compound & symmetry & system & theory & remark & formation energy E$_{f}$ [eV] \\
\hline
LaScNi$_{4}$ & F$\bar{4}$3m, #216 & neutral Ni vacancy, 24-atom cell, μ$_{i}$ = μ$_{i}$(pure element) & DFT-HSE06 & doubtful: it includes the strain energy of another functional's geometry & 1.5 \\
LaMnSbO$_{6}$ & P312, #149 & neutral Cu interstitial defect, 27-atom cell, μ$_{i}$ = μ$_{i}$(pure element) & DFT-HSE06 & doubtful: it includes the strain energy of another functional's geometry & 2.1 \\
La$_{5}$Sb$_{3}$Br & P6$_{3}$/mcm, #193 & neutral Sb-on-Br antisite, 36-atom cell, μ$_{i}$ = μ$_{i}$(pure element) & r2SCAN+SOC & doubtful: it includes the strain energy of another functional's geometry & 1.6 \\
Hf$_{5}$Pt$_{3}$ & P6$_{3}$/mcm, #193 & neutral Hf self-interstitial, in the hafnium-rich limit, using a cell of 32 atoms & PET-MAD-S 1.6 (machine-learned potential) & - & 3.1 \\
InGa$_{2}$Te$_{3}$ & - & neutral Te vacancy (site 2 of 6) in a sheet, 36-atom cell, μ$_{i}$ = μ$_{i}$(pure element) & DFT-HSE06 & doubtful: it includes the strain energy of another functional's geometry & 2.4 \\
Cd$_{5}$HgS$_{4}$Te$_{2}$ & P1, #1 & neutral S vacancy (site 4 of 4), 24-atom cell, μ$_{i}$ = μ$_{i}$(pure element) & MACE-MPA-0+D3(BJ) (machine-learned potential) & - & 1.6 \\
Ga$_{4}$TeS$_{3}$ & P3m1, #156 & neutral Te-on-S antisite (site 1 of 3), 32-atom cell, μ$_{i}$ = μ$_{i}$(pure element) & r2SCAN+D3(BJ)-ATM & - & 0.9 \\
RuIr$_{3}$ & C2/m, #12 & neutral Ru-on-Ir antisite (site 3 of 3), in the iridium-rich limit, using a cell of 32 atoms & MACE-MPA-0 (machine-learned potential) & - & 0.1 \\
Ni$_{3}$Al & P6$_{3}$/mmc, #194 & neutral Al vacancy, in the nickel-rich limit, using a cell of 24 atoms & DFT-HSE06 & doubtful: it includes the strain energy of another functional's geometry & 1.6 \\
SrCuP & P$\bar{6}$m2, #187 & neutral P vacancy, 24-atom cell, μ$_{i}$ = μ$_{i}$(pure element) & AM05 & doubtful: it includes the strain energy of another functional's geometry & 3.3 \\
BaSe$_{3}$ & Pc, #7 & neutral Se vacancy (site 2 of 3), in the selenium-rich limit, using a cell of 32 atoms & r2SCAN-L & doubtful: it includes the strain energy of another functional's geometry & 0.5 \\
HfTi4C5 & C2/m & neutral Ti vacancy (site 1 of 2), 30-atom cell, from the pure elements & DFT-r2SCAN & - & 9.3 \\
GaAlPSb & Pm, #6 & neutral Sb-on-P antisite (site 3 of 3), 24-atom cell, μ$_{i}$ = μ$_{i}$(pure element) & SCAN & doubtful: it includes the strain energy of another functional's geometry & 1.1 \\
CaLa$_{2}$CSn & P4/mmm, #123 & neutral N interstitial defect, 30-atom cell, μ$_{i}$ = μ$_{i}$(pure element) & DFT-r2SCAN & - & -0.5 \\
Sc$_{4}$Ga$_{2}$CN & P$\bar{3}$m1, #164 & neutral Ga-on-Sc antisite (next to 3 N), 32-atom cell, μ$_{i}$ = μ$_{i}$(pure element) & r2SCAN+SOC & doubtful: it includes the strain energy of another functional's geometry & 2.5 \\
SnSi$_{10}$C & Pm, #6 & neutral Si vacancy (site 7 of 10), 48-atom cell, μ$_{i}$ = μ$_{i}$(pure element) & MACE-MPA-0 (machine-learned potential) & - & 2.3 \\
TaNbMo$_{5}$P$_{7}$ & P3m1, #156 & neutral P self-interstitial, 42-atom cell, μ$_{i}$ = μ$_{i}$(pure element) & DFT-r2SCAN & - & 4.9 \\
BaPdN & P4$_{2}$/mmc, #131 & neutral H interstitial defect, 24-atom cell, μ$_{i}$ = μ$_{i}$(pure element) & DFT (LDA) & doubtful: it includes the strain energy of another functional's geometry & -0.1 \\
La$_{2}$CuMn$_{3}$Ge$_{4}$ & P$\bar{4}$m2, #115 & neutral La-on-Mn antisite (site 1 of 3), 30-atom cell, μ$_{i}$ = μ$_{i}$(pure element) & DFT-PBEsol & - & 1.9 \\
Ti$_{3}$TaRu$_{2}$ & P4/mmm, #123 & neutral Ru-on-Ti antisite (8-fold site), 24-atom cell, μ$_{i}$ = μ$_{i}$(pure element) & DFT-r2SCAN & - & 2.9 \\
Pt3Pd3Ge2Si & P3 & neutral Pt vacancy, 27-atom cell, from the pure elements & DFT-HSE06 & doubtful: it includes the strain energy of another functional's geometry & 1.5 \\
NbPd14Zn & P4/mmm & neutral Pd vacancy (site 4 of 5), 32-atom cell, from the pure elements & PET-OMAD-S (machine-learned potential) & - & 1.4 \\
Ag5InSn & C2/c & neutral In vacancy, 28-atom cell, from the pure elements & DFT-r2SCAN & - & 0.9 \\
In$_{2}$Ga$_{2}$Se$_{5}$Te & P1, #1 & neutral In self-interstitial, 30-atom cell, μ$_{i}$ = μ$_{i}$(pure element) & rVV10 & - & 0.4 \\
RuIn2 & P4/mmm & neutral In interstitial, 24-atom cell, In-rich & DFT-r2SCAN & - & 1.8 \\
AgGa$_{7}$ & Fm$\bar{3}$m, #225 & neutral Ag-on-Ga antisite (next to 2 Ag and 10 Ga), in the gallium-rich limit, using a cell of 32 atoms & DFT-r2SCAN & doubtful: it includes the strain energy of another functional's geometry & -1.1 \\
BaSi$_{2}$ & P4$_{3}$32, #212 & neutral Si self-interstitial, in the silicon-rich limit, using a cell of 24 atoms & SG4 & - & 2.4 \\
Ca2Pd3AgAs4 & P-4m2 & neutral As-on-Ag antisite, 40-atom cell, from the pure elements & DFT-PBEsol & - & 0.8 \\
NbMo$_{3}$S$_{3}$Se$_{5}$ & Cm, #8 & neutral Mo vacancy (next to 2 S and 4 Se), 24-atom cell, μ$_{i}$ = μ$_{i}$(pure element) & r2SCAN+rVV10 & - & 5.4 \\
Ge5Si7C4 & P1 & neutral Ge vacancy (site 4 of 5), 32-atom cell, from the pure elements & BEEF-vdW & doubtful: it includes the strain energy of another functional's geometry & -0.5 \\
Ti$_{4}$AlC$_{2}$S & P$\bar{6}$m2, #187 & neutral Ti vacancy (site 1 of 2), 32-atom cell, μ$_{i}$ = μ$_{i}$(pure element) & OFR2 & doubtful: it includes the strain energy of another functional's geometry & 4.7 \\
La$_{2}$Ni$_{2}$Sn & P4/mbm, #127 & neutral La vacancy, 30-atom cell, μ$_{i}$ = μ$_{i}$(pure element) & DFT (LDA) & doubtful: it includes the strain energy of another functional's geometry & 3.9 \\